Experiment gives CoSi2 (Fm-3m) a work function of 4.4 eV. RPBE predicts that the (311) surface of fluorite-type CoSi2 (Fm-3m) (9.6 Å film) has a workfunction of 4.58 eV.